compound & space group & method & remark & max. atomic moment [μ_B] & magnetization [T] & spin polarization ratio at the Fermi energy (absolute value) [%] & energy of the lowest non-ferromagnetic order relative to the ferromagnetic state [meV per magnetic atom] \\
\hline
hexagonal CuMgMo$_2$N$_3$ & P$\bar{6}$m2 & r²SCAN & the magnetic order is undecided & 0.19 & 0.08 & 42 & 0.0 \\